Q: What does r2SCAN give for ZrRhCu (Cmcm)?
A: The CIE L* is 78, the CIELAB a* is 1, the CIE 1976 b* coordinate is 1 and the CIELAB chroma C* is 2.

Task: estimate the r2SCAN result for VCoIr2 (P4/mmm).
Answer: CIE L* 86, CIELAB a* 0.00, CIE 1976 b* coordinate -1 and CIELAB chroma C* 1

Task: estimate the r2SCAN result for Ti3Rh5Pd (P63/mcm).
Answer: CIE L* 83, CIELAB a* 0.00, CIE 1976 b* coordinate 1 and CIELAB chroma C* 1

Task: estimate the r²SCAN+rVV10 result for La4AsSe3 (Cmmm).
Answer: CIE L* 46, CIELAB a* -10, CIE 1976 b* coordinate -9 and CIELAB chroma C* 13

Task: estimate the r2SCAN result for Ni2GaGe (P21).
Answer: CIE L* 79, CIELAB a* 1, CIE 1976 b* coordinate 6 and CIELAB chroma C* 6

Task: estimate the r2SCAN result for Mg5Rh2 (P6_3/mmc).
Answer: CIE L* 81, CIELAB a* 1, CIE 1976 b* coordinate 4 and CIELAB chroma C* 4

Q: What does r2SCAN give for HfMoGa (Imma)?
A: The CIE L* is 79, the CIELAB a* is 0.00, the CIE 1976 b* coordinate is 0.00 and the CIELAB chroma C* is 0.00.

Q: What does r2SCAN give for Ba2IrPtAl4 (Amm2)?
A: The CIE L* is 73, the CIELAB a* is 2, the CIE 1976 b* coordinate is 12 and the CIELAB chroma C* is 12.

Task: estimate the r2SCAN result for Ti5PtZn2 (I4/mmm).
Answer: CIE L* 76, CIELAB a* 4, CIE 1976 b* coordinate 2 and CIELAB chroma C* 5

Q: What does r2SCAN give for RbAu2Tl2 (C2/m)?
A: The CIE L* is 75, the CIELAB a* is 7, the CIE 1976 b* coordinate is 1 and the CIELAB chroma C* is 7.

Task: estimate the r2SCAN result for Y2Pt3ZnSi4 (P-4m2).
Answer: CIE L* 70, CIELAB a* 3, CIE 1976 b* coordinate -2 and CIELAB chroma C* 3

Q: What does r2SCAN give for Y2Ni4RhSi3 (P-4m2)?
A: The CIE L* is 79, the CIELAB a* is -1, the CIE 1976 b* coordinate is 7 and the CIELAB chroma C* is 7.

Task: estimate the r2SCAN result for CePd2Ge2 (I4/mmm).
Answer: CIE L* 75, CIELAB a* 4, CIE 1976 b* coordinate 16 and CIELAB chroma C* 16

Task: estimate the r2SCAN result for Mg14CuGa (P-6m2).
Answer: CIE L* 95, CIELAB a* 0.00, CIE 1976 b* coordinate 0.00 and CIELAB chroma C* 0.00

Q: What does r2SCAN give for YPt2Sn (P6_3/mmc)?
A: The CIE L* is 71, the CIELAB a* is 8, the CIE 1976 b* coordinate is 10 and the CIELAB chroma C* is 13.

Task: estimate the r2SCAN result for Ni4GeP (Pnma).
Answer: CIE L* 79, CIELAB a* -1, CIE 1976 b* coordinate 4 and CIELAB chroma C* 4

Task: estimate the r2SCAN result for YIrIn4 (Cmcm).
Answer: CIE L* 81, CIELAB a* -1, CIE 1976 b* coordinate 0.00 and CIELAB chroma C* 1

Q: What does r2SCAN give for Sc4Pt3Sn (R-3m)?
A: The CIE L* is 70, the CIELAB a* is 8, the CIE 1976 b* coordinate is 3 and the CIELAB chroma C* is 8.

Q: What does r2SCAN give for MnCuAl2 (P4/mmm)?
A: The CIE L* is 77, the CIELAB a* is -2, the CIE 1976 b* coordinate is 2 and the CIELAB chroma C* is 3.

Q: What does r2SCAN give for Ag4BiSb (F-43m)?
A: The CIE L* is 85, the CIELAB a* is -2, the CIE 1976 b* coordinate is 7 and the CIELAB chroma C* is 7.

Q: What does r2SCAN give for Pd6ZnIn (P4/mmm)?
A: The CIE L* is 84, the CIELAB a* is -1, the CIE 1976 b* coordinate is 5 and the CIELAB chroma C* is 5.

Task: estimate the r2SCAN result for Y2Pd9Sb (P4/mmm).
Answer: CIE L* 77, CIELAB a* -1, CIE 1976 b* coordinate -1 and CIELAB chroma C* 1

Task: estimate the r2SCAN result for RhSi2 (Cmce).
Answer: CIE L* 69, CIELAB a* 4, CIE 1976 b* coordinate 6 and CIELAB chroma C* 7

Task: estimate the r²SCAN+rVV10 result for Mg6SnBi2 (Immm).
Answer: CIE L* 72, CIELAB a* 2, CIE 1976 b* coordinate -7 and CIELAB chroma C* 8

Q: What does r2SCAN give for InGa5 (Immm)?
A: The CIE L* is 93, the CIELAB a* is 0.00, the CIE 1976 b* coordinate is -1 and the CIELAB chroma C* is 1.

Task: estimate the r2SCAN result for YScAl4 (F-43m).
Answer: CIE L* 84, CIELAB a* -1, CIE 1976 b* coordinate 7 and CIELAB chroma C* 8

Q: What does r²SCAN+rVV10 give for SnBiSb2 (R-3m)?
A: The CIE L* is 97, the CIELAB a* is 0.00, the CIE 1976 b* coordinate is 0.00 and the CIELAB chroma C* is 0.00.

Task: estimate the r2SCAN result for Ba3Cu2Sn4 (C2/m).
Answer: CIE L* 67, CIELAB a* 6, CIE 1976 b* coordinate -2 and CIELAB chroma C* 7

Q: What does r2SCAN give for La2NiIr (P21/m)?
A: The CIE L* is 81, the CIELAB a* is -1, the CIE 1976 b* coordinate is 4 and the CIELAB chroma C* is 4.

Task: estimate the r2SCAN result for SrGa (Cmcm).
Answer: CIE L* 72, CIELAB a* -3, CIE 1976 b* coordinate 3 and CIELAB chroma C* 4

Task: estimate the r2SCAN result for Cr3Rh2Ir3 (Immm).
Answer: CIE L* 83, CIELAB a* 2, CIE 1976 b* coordinate -2 and CIELAB chroma C* 2

Task: estimate the r2SCAN result for Ca2Zn3In5 (Ibam).
Answer: CIE L* 82, CIELAB a* 4, CIE 1976 b* coordinate -5 and CIELAB chroma C* 6